Computed values

r²SCAN-D4//ωB97X-D3(BJ) run on gaseous Hf(MeCp)2Me(OMe), name: methoxo(methyl)bis(methylcyclopentadienyl)hafnium (remark: not checked against measurements; more diffuse functions might bind the anion more; the ion is at best metastable) finished: adiabatic electron affinity = -0.23 eV, anion vertical detachment energy = 0.21 eV
RPBE//r²SCAN+rVV10 run on otherwise clean Ge(001)-2×1, reaction Cl* + H* → HCl(g) (recombinative desorption) at neighbouring atoms of two dimers in one row (Ge-Cl and Si-H), 2.56 nm² cell (remark: r2SCAN+rVV10 missed its lab check on barriers; no saddle was found) finished: activation barrier = 1.51 eV
PBEsol + Boltzmann transport with a constant mean free path run on B2 InRh, r2SCAN-relaxed structure (remark: not checked against measurements; the lattice has imaginary phonons at 295 K in one or more functionals) finished: transverse orbital magnetoresistance Δρ/ρ (averaged over three axes, with field times mean free path at 100 T nm) = 0.72 %, transverse orbital magnetoresistance Δρ/ρ (averaged over three axes, with field times mean free path at 1000 T nm) = 28 %, longitudinal orbital magnetoresistance Δρ/ρ (averaged over three axes, with field times mean free path at 100 T nm) = 0.079 %, longitudinal orbital magnetoresistance Δρ/ρ (averaged over three axes, with field times mean free path at 1000 T nm) = 1.9 %
LDA run on perovskite PrScO3, stress-free, space group Pnma, pseudocubic axes a ≤ b ≤ c, single domain at 0 K and fixed strain finished: lowest principal static permittivity = 22.3, middle principal static permittivity = 23.6, highest principal static permittivity = 25.8
harmonic transition-state theory on rev-vdW-DF2 run on *HCOOH → *HCOO + *H on Mo(110) predosed with fluorine to 7.1 atoms nm⁻², periodic surface cell of 1.12 square nanometres (remark: this method missed its lab check on clean surfaces' barriers; the layer rearranges into a higher form than its reference, and a lower one may exist; any barrier to entering the layer is left out; further bonds break past the saddle) finished: log10 of the reaction probability per collision from the gas (300 °C, if the layer doesn't block it) = 0.0
ωB97X-D3(BJ) run on gaseous NHCl2⁻, doublet, in loosely held pieces, anion of: dichloroamine finished: lowest Hirshfeld spin population on one Cl atom = 0.00, highest Hirshfeld spin population on one Cl atom = 0.18
optB88-vdW//r²SCAN+rVV10 run on Cu (111), bare, inhibitor layer of phenol (bound by phenol → C6H5O* + ½ H2), 1.48 nm² periodic slab model (remark: r2SCAN+rVV10 missed its lab check on layers' densities and losses; the full layer is bonded otherwise than a lone molecule) finished: reaction energy per added molecule (from 4 to 4.7 per nm²) = -1.07 eV, reaction energy per added molecule (from 4.7 to 5.4 per nm²) = 0.14 eV
r2SCAN run on amorphous InGaZnO4, Ga atom (bonded to 4 O and 1 H; to 5 O without the defect; 1.82 Å from the defect) at an O vacancy holding two H (charge 0; as two H on metals; the missing O was bonded to 1 In and 2 Ga; nearest metals Ga at 2.0 Å, Ga at 2.0 Å, In at 2.4 Å, Zn at 2.9 Å and Zn at 3.0 Å) (remark: not checked against measurements; a learned potential made the glass; with the core hole its sign may differ) finished: initial-state Ga 1s binding-energy shift (relative to its element's mean in the defect-free film) = 0.20 eV, initial-state Ga 1s binding-energy shift (relative to the same atom without the defect) = 0.63 eV
HSE06 run on alpha-quartz O2Si (P3221), defect pair of the Cu interstitial and a C dopant on an O site (Cu(i)–C(O)), charge 0, spin 1/2, about C1 symmetry, nucleus: Cu with 1 C at 1.82 Å and 1 O at 1.94 Å, part of the defect, 1.82 Å from the atom with the most spin finished: net spin on the atom (in its Voronoi cell) = 0.125 electrons, net s spin on the atom (in its PAW sphere) = -0.004 electrons, net p spin on the atom (in its PAW sphere) = 0.005 electrons, net d spin on the atom (in its PAW sphere) = 0.117 electrons
rev-vdW-DF2 run on O3(ads) on Ir(111) (remark: some starts fell apart, so it may be short-lived) finished: zero-point energy change on adsorption = 0.01 eV, net Bader charge on the adsorbate = -0.79 e, work function change on adsorption (one adsorbate per 1.03 nm²) = 0.16 eV, highest harmonic wavenumber of the adsorbate = 756 cm-1
r²SCAN with spin–orbit coupling + a Boltzmann size-effect model run on intermetallic Nb3Be2 (P4/mbm), no grain boundaries, completely diffuse surface scattering, orientation average (remark: not checked against measurements; its bulk resistivity comes from a calculation that missed its lab check) finished: thin-film resistivity at 295 K (5 nm thick) = 52.6 μΩ cm, thin-film resistivity at 295 K (10 nm thick) = 47.6 μΩ cm, thin-film resistivity at 295 K (20 nm thick) = 45.2 μΩ cm, thin-film resistivity at 295 K (50 nm thick) = 43.9 μΩ cm
transition-state theory on r²SCAN+rVV10 run on amorphous HfO2 with 6.7 OH/nm², reaction O-[C3H7Cl2Si]* + HfCp(NMe2)3 → O-Hf(C5H5)(NMe2)2* + [C3H7Cl2Si]NMe2* (HfCp(NMe2)3 = (cyclopentadienyl)tris(dimethylamido)hafnium) at a full inhibitor layer of trichloro(propyl)silane (bound by Si(nPr)Cl3 + H* → SiC3H7Cl2* + HCl; 2.5 per nm²), less one molecule per cell,, cell footprint 1.19 nm², gas pressure set to 10 Pa (remark: not checked against measurements; one patch of a glass that a learned potential made; with estimated vibrations) finished: log10 of the prefactor of the reaction from the adsorbed state in s⁻¹ (250 °C) = 8.1, log10 of the rate constant of the reaction from the adsorbed state in s⁻¹ (250 °C) = -11.3
r²SCAN ΔSCF on r²SCAN+rVV10 geometries run on bare (0001)-oriented ruthenium surface, surface Ru atom (bonded to H and 9 Ru; level with the adsorbate-free surface's top heavy atom) beside reacted Ta(NMe2)5 (split into C8H24N4Ta (on Ru) and C2H6N (on Ru)), coverage = 0.99/nm2 (remark: its lab check passed, but had no case like this; other products may be lower) finished: core-level Ru 3d5/2 binding energy (from the Fermi level, calibrated to one measured line) = 279.69 eV, core-level Ru 3d5/2 binding-energy shift (relative to the substrate's own line) = -0.31 eV, initial-state part of the Ru 3d5/2 shift (relative to the substrate's own line) = -0.27 eV, final-state (screening) part of the Ru 3d5/2 shift (relative to the substrate's own line) = -0.04 eV
HSE06 on r²SCAN+rVV10 geometries run on a free-standing (011) film of 8 cation layers cut from polar orthorhombic (Pca21) Hf0.5Zr0.5O2, polar axis c, Hf and Zr in alternate planes, at -3% biaxial strain, bare, faces named by its polarization as cut (remark: not checked against measurements; the film left that phase as it relaxed, and what it became depends on the search) finished: excess energy per surface area (mean of both faces, relative to the equally strained crystal) = 1.124 J/m², energy relative to the bulk monoclinic (P21/c) phase without strain = 450.8 meV per cation, vacuum level at the polarization's positive face minus that at its negative face = 0.00 eV
ωB97M-V/SMD//B3LYP-D4 run on aqueous cleavage of the Ge-O bond of GeH(GeH3)2-OH (a cluster model of germanium) by F⁻, 3 extra explicit H2O, [etchant] = 1 M, associative alternative to the lowest pathway found (remark: this method missed its lab check; rough, as a constrained structure stands in for a saddle) finished: Gibbs energy barrier at 25 °C (largest rise from the reactants or any minimum reached first) = 86.6 kJ/mol
r²SCAN+rVV10 run on wurtzite-structure GaN containing 16.7 at.% zinc and 16.7 at.% hafnium relative to total cations, σ = 0, Ga32Zn8Hf8N48 SQS (one configuration), homogeneous P reversal, wurtzite → h-BN-like → inverted wurtzite finished: mean travel of the anions relative to the cations = 1.236 Å, effective charge of an anion over its travel = -2.98 e
PBEsol + Boltzmann transport with electron-phonon scattering run on B2 YCd (Pm-3m) (remark: the same calculation in r2SCAN missed its lab check) finished: phonon-limited resistivity at 295 K = 40.9 μΩ cm, electron mean free path at 295 K, as ρλ over the phonon-limited resistivity = 2.99 nm
rev-vdW-DF2 run on reaction TiCp2* → Ti(cyclo[CCHCHCHCH])(Cp)* + H* on Si-terminated C54-TiSi2(111) finished: C-H distance in the transition state (breaking bond) = 1.44 Å, magnitude of the transition state's imaginary frequency (rigid slab) = 926 cm-1, net Bader charge on the adsorbate in the transition state = -0.18 e, zero-point correction to the forward barrier = -0.17 eV
scalar-relativistic r²SCAN run on isolated system of one neutral lutetium atom and one neutral tungsten atom, lowest-energy state found, zero impact parameter, as a function of c.m. collision energy (remark: not checked against measurements) finished: distance of closest approach (at 300 eV) = 0.969 Å, distance of closest approach (at 1000 eV) = 0.749 Å, distance of closest approach (at 3000 eV) = 0.572 Å
ωB97M-V//ωB97X-D3(BJ) run on gaseous ZrCpH, name: (cyclopentadienyl)hydridozirconium finished: Zr 4d share of the orbital emptied by vertical ionization = 51 %, Zr 5s share of the orbital emptied by vertical ionization = 43 %, root-mean-square radius of the orbital emptied by vertical ionization = 1.8 Å
PBEsol at r²SCAN's lattice run on monoclinic Ga2O3, N interstitial (N(i)), charge +2, C1 symmetry, local vibrational mode: the highest of 2, mainly a stretch of O-N (remark: its lab check passed, but had no case like this) finished: harmonic wavenumber = 1265 cm-1
rev-vdW-DF2 run on the reaction cyclo[CCHCHCHCHCH]* → CHCHCHCHCCH* on N/Ti-terminated TiN(100) finished: C-C distance in the transition state (breaking bond) = 2.27 Å, magnitude of the transition state's imaginary frequency (rigid slab) = 343 cm-1, net Bader charge on the adsorbate in the transition state = -1.21 e, zero-point correction to the forward barrier = -0.21 eV
harmonic transition-state theory on RPBE//rev-vdW-DF2 run on reaction Al(dmap)Cl* → AlCl* + dmap* on Al-terminated θ-CuAl2(001), dmap: 1-dimethylamino-2-propoxide (remark: DFT didn't follow the whole path) finished: log10 of the forward rate constant in s⁻¹ (200 °C) = -2.2, log10 of the forward rate constant in s⁻¹ (300 °C) = 0.4, log10 of the forward rate constant in s⁻¹ (400 °C) = 2.2, log10 of the backward rate constant in s⁻¹ (300 °C, per site at unit coverages) = 6.0
r2SCAN run on Nb (Im-3m), isolated [111] wire in vacuum, 0.75 nm in diameter,, 7 atoms/cell (remark: not checked against measurements; magnetic here, unlike the bulk, perhaps spuriously) finished: excess energy over the bulk crystal (0 K) = 1.450 eV/atom, excess energy per nominal surface area (0 K) = 2.39 J/m²
HSE06-D3(BJ)//r²SCAN+rVV10 run on clean Si(111)-2×2 adatom surface, reaction SiH3CH3(g) → SiH2CH3* + H* (dissociative adsorption; SiH2CH3 goes to the Si rest atom and H to the Si adatom) at an adatom and the nearest rest atom (bare Si and bare Si), 1.54 nm² simulation cell (remark: r2SCAN+rVV10 missed its lab check on barriers) finished: activation barrier (from the adsorbed state) = 0.77 eV, transition-state energy (relative to the separated reactants) = 0.32 eV, reverse barrier = 2.54 eV, overall barrier (largest rise from any state to a later one) = 0.77 eV
HSE06//r²SCAN+rVV10 run on β-Si3N4 (10-10) facet modified from the bare state by swapping out 2 N for 3 O at a coverage of 3.0 swaps per nm², reaction 2 N(surface) + 3/2 O2(g) → 3 O(surface) + N2(g), in-plane supercell area: 1.32 nm2 (remark: not checked against measurements; a rebuilt layer, which a real surface needn't reach; this coverage is unstable against its neighbours, or a lower structure was missed) finished: mean reaction energy (from zero up to this coverage) = -11.75 eV
harmonic transition-state theory on optB88-vdW//rev-vdW-DF2 run on the reaction HMe-amd* → Me-amd* + H* on Al/Rh-terminated RhAl(110), HMe-amd: N,N'-dimethylacetamidine, Me-amd: N,N'-dimethylacetamidinate (remark: the same calculation in rev-vdW-DF2 missed its lab check on barriers) finished: log10 of the forward rate constant in s⁻¹ (200 °C) = 10.9, log10 of the forward rate constant in s⁻¹ (300 °C) = 11.6, log10 of the forward rate constant in s⁻¹ (400 °C) = 12.0, log10 of the backward rate constant in s⁻¹ (300 °C, per site at unit coverages) = 4.5, log10 of the reaction probability per collision from the gas (300 °C) = 0.0
r²SCAN+rVV10 run on Mg-doped polar orthorhombic ZrO2 (Pca2₁) with Mg on 3.12% of cation sites and charge-compensating vacancies on 1.56% of O sites, (001) film, 0% epitaxial strain, one Zr31MgO63 SQS supercell (remark: not checked against measurements) finished: mean static permittivity (at fixed strain) = 24.9, static permittivity normal to the film (at fixed strain) = 27.4, mean optical permittivity = 4.98, static permittivity along the long axis a (at fixed strain) = 21.1, static permittivity along b (at fixed strain) = 26.2, static permittivity along the polar axis c (at fixed strain) = 27.4
PBEsol on rescaled r²SCAN geometries run on CoSi (cobalt silicide) (P213), isolated [110] wire in vacuum, 0.55 nm in diameter,, wire stoichiometry Co7Si7, 14 atoms in the 1D unit cell (remark: partly reconstructed from the ideal cut) finished: largest atomic magnetic moment = 1.47 μB, lowest atomic magnetic moment (negative if opposed to the largest) = -0.02 μB, net sum of the atomic magnetic moments (per 14-atom cell) = 6.14 μB
HSE06 run on monoclinic ZrO2 (P21/c), threefold O site finished: distance from O to O (the nearest O) = 2.53 Å, stretching force constant between O and O (the nearest O) = 4.7 eV/Å², distance from O to O (the 2nd nearest O) = 2.59 Å, stretching force constant between O and O (the 2nd nearest O) = 4.5 eV/Å²
HSE06 run on intermetallic Y3Rh3Ga8 (Immm), structure optimized with r2SCAN, axes chosen so that c > b > a finished: product ρλ of resistivity and mean free path (constant mean free path, along a) = 17.1 ×10⁻¹⁶ Ω m², product ρλ of resistivity and mean free path (constant mean free path, along b) = 17.6 ×10⁻¹⁶ Ω m², product ρλ of resistivity and mean free path (constant mean free path, along c) = 33.1 ×10⁻¹⁶ Ω m², product ρλ of resistivity and mean free path (constant mean free path, from the conductivity's mean over directions) = 20.6 ×10⁻¹⁶ Ω m²
PBEsol + Boltzmann transport with a constant mean free path run on intermetallic LuPb3 (Pm-3m), r2SCAN-relaxed structure (remark: the same calculation in r2SCAN missed its lab check) finished: ordinary weak-field Hall coefficient at 295 K (negative if electron-like) = 3.09 ×10⁻¹⁰ m³/C